1. orthorhombic Cs2CdSn3Se8 (P212121, orthorhombic): r2SCAN, corrected for spin-orbit coupling calculated Eg 1.6 eV [experiment: band gap = 2.16 eV (orthorhombic)]